formula & symmetry & system & functional & result & observed \\
\hline
N4Na2Ta3 & No. 164 & - & r²SCAN+rVV10 & B0 114 GPa & - \\
BiKO3(0001) slab & No. 148 & slab: large & the study of adsorption in HSE06 (starting from r²SCAN's structures) & adsorption energy E_ads of OH calculated with the HSE06 hybrid functional 2.47 eV & - \\
Hf4N9RbTa2 & No. 63 & - & DFT (r2SCAN) & B0 80 GPa & - \\
1T-NbS2 & - & NM calculation & r²SCAN+rVV10 & enthalpy of formation -1.2 eV/atom & NbS2 (phase not stated): formation enthalpy -356 kJ/mol (298.15 K) \\